First-principles data

- cubic STO (Pm-3m), Na dopant on a Ti site: DFT-HSE06 (remark: the host's gap is unsure) (0/3−) defect level above the top of the valence band 0.65 eV, (0/3−) defect level below the bottom of the conduction band 2.68 eV